Simulation summary

The iridium vacancy in IrSbAs [P2_1/c, No. 14] was studied in r²SCAN with HSE06 band edges (remark: further charges may be stable), where its number of unpaired spins in charge state 0 equals 1 and its number of unpaired spins in charge state -2 equals 1. Arsenic substituting for phosphorus in IrP2 [P2_1/c, No. 14] (Wyckoff 4e, fractional coordinates (0.34, 0.62, 0.13), defect formation energy minimized over allowed chemical potentials) was studied in r²SCAN with HSE06 band edges, where its energy of formation for net charge 0 with the electron chemical potential at the VBM equals 0.14 eV and its energy of formation for net charge -2 with the electron chemical potential at the VBM equals 3.44 eV. Within DFT (r2SCAN), the (001) facet of Au5Mn2 [C2/m, No. 12] (terminated by a half layer of Au over Au, Mn, Au, Au and Mn) is found to have a surface formation energy of 1.32 J/m2. Within r²SCAN+rVV10, a statistically disordered mixed crystal of In0.767Ge0.233Te [Fm-3m, No. 225] is found to have an enthalpy of formation of -0.30 eV per atom. Oxygen substituting for fluorine in ZnBaF4 [Cmc2_1, No. 36] (Wyckoff 4a (0, 0.47, 0.36), at the chemical potential limit that most favors the defect) was studied in r²SCAN with HSE06 band edges, where its energy of formation for net charge +1 with the electron chemical potential at the VBM equals 0.55 eV, its energy of formation for net charge 0 with the electron chemical potential at the VBM equals 1.95 eV and its energy of formation for net charge -1 with the electron chemical potential at the VBM equals 4.72 eV. Magnesium substituting for lithium in PdLi2O2 [Immm, No. 71] (defect formation energy minimized over growth conditions) was studied in r²SCAN with HSE06 band edges (remark: further charges may be stable), where its formation energy ΔE_f with the Fermi level at the center of the bandgap equals 1.52 eV. The (201) facet of SnNi2Zr2 [P4/mbm, No. 127] (terminated by Ni over Zr) was studied in DFT (r2SCAN), where its surface formation energy equals 1.65 J/m2. Within r²SCAN+rVV10 with HSE06 band edges, Ta vacancy in TaTe4I [P-1] (remark: further charges may be stable) is found to have a zero-phonon line for hole capture in charge state 0 of 0.39 eV, a Franck-Condon shift d_FC for capture of a hole by a center of charge 0 of 0.14 eV, an average vibrational quantum for hole capture by a center of charge 0 of 12 meV, a classical hole capture barrier from the configuration coordinate diagram (initial charge 0) of 0.12 eV, a luminescence band maximum for radiative capture of a hole by the defect with charge 0 of 0.25 eV and a free-to-bound emission linewidth at 300 K (hole capture in charge state 0) of 0.20 eV. The (101) facet of anti-Ruddlesden-Popper Ca4Sb2O (terminated by CaO over Ca, from the bulk band edges) was studied in r²SCAN+rVV10, where its electron affinity χ equals 1.33 eV. Within DFT (r2SCAN), the (0001) facet of hexagonal close-packed Ni (terminated by Ni over Ni) is found to have a surface formation energy of 2.04 J/m2. As measured, Ni (Fm-3m) has a mean surface energy of 2.28 J/m² (crystal-vapor). Within r²SCAN+rVV10 with HSE06 band edges, the selenium vacancy in Bi3SbSe6 [P2_1/m, No. 11] (crystallographic site 2e, x/a = 0.03, y/b = 0.25, z/c = 0.89) (remark: further charges may be stable) is found to have a trap level E_t − E_v (2+/0) of 0.82 eV and a trap depth E_c − E_t (2+/0) of 0.34 eV. Within DFT (r2SCAN), the (111) facet of C15 Ir2Y [Fd-3m, No. 227] (terminated by Ir over Y and, on the other side, terminated by Y over 3 Ir) is found to have a mean surface energy γ of 2.19 J/m2 and a tensile surface stress averaged over both faces and all in-plane directions of 3.4 N/m. Within hybrid DFT (HSE06), the (112) facet of vacancy-ordered double perovskite Rb2TeI6 [P4/mnc, No. 128] (terminated by a half layer of I over a half layer of I and I, from the bulk band edges) is found to have an E_vac − E_VBM of 6.37 eV. The potassium vacancy in ScEr3K4O8 [R-3m, No. 166] (site 3a: 0 0 0) was studied in r²SCAN with HSE06 band edges (remark: further charges may be stable), where its ZPL of the conduction-band-to-defect transition (initial charge state 0) equals 4.57 eV, its reorganisation energy λ for electron capture by a centre of charge 0 equals 1.14 eV, its average vibrational quantum for electron capture by a centre of charge 0 equals 48 meV, its HR factor S, lower limit (e⁻ capture, charge state 0) equals 23.6, its classical electron capture barrier for charge state 0 equals 2.59 eV and its free-to-bound emission peak (radiative electron capture, initial q = 0) equals 3.43 eV. Tb on Cd's site in MgCdTe2 [Pmc21] (in the growth that favours it most) was studied in r²SCAN+rVV10 with HSE06 band edges, where its energy of formation for net charge +1 with the electron chemical potential at the VBM equals -0.25 eV and its energy of formation for net charge -1 with the electron chemical potential at the VBM equals 4.10 eV. Within hybrid DFT (HSE06), the (101) facet of PdCoZnO4 [Imma, No. 74] (terminated by a half layer of Co over Zn, from the bulk band edges) is found to have an electron affinity χ of 3.63 eV. The zinc vacancy in ilmenite SnZnO3 was studied in r²SCAN with HSE06 band edges, where its emission linewidth at 300 K for electron capture by the -1 charge state equals 0.63 eV. Within r²SCAN+U, a random alloy of Fe0.25Al0.75BO3 [R-3c] is found to have an average magnitude of the local Fe spin moment (atomic spheres) of 4.04 Bohr magnetons. The (101) facet of Ti2Sr3O5F4 [I4/mmm, No. 139] (terminated by F over Sr, from the bulk band edges) was studied in DFT (r2SCAN), where its electron affinity χ equals 3.26 eV. Within DFT (r2SCAN), the (10-11) surface of ScMgAu2Zn2 [P-3m1] (ending in Sc over Zn) is found to have an electron work function of 3.51 eV. The (001) facet of AgPdSrGe2 [I-4m2, No. 119] (terminated by a half layer of Sr over Ge) was studied in DFT (r2SCAN), where its surface formation energy equals 1.07 J/m2. An oxygen–oxygen defect pair (O_P–O_P) in zincblende InP [F-43m, No. 216] was studied in DFT (r2SCAN), where its trap level E_t − E_v (2+/0) equals 0.39 eV. The oxygen vacancy in alpha-TeO2 [P4_12_12, No. 92] was studied in DD-RSH-CAM (remark: further charges may be stable), where its trap level E_t − E_v (2+/0) equals 2.27 eV and its trap depth E_c − E_t (2+/0) equals 2.67 eV. Within DFT (r2SCAN), the (101) facet of Sc4GeSe3 [I4/mmm, No. 139] (terminated by ScSe over ScSe and ScGe) is found to have an electron work function of 2.87 eV.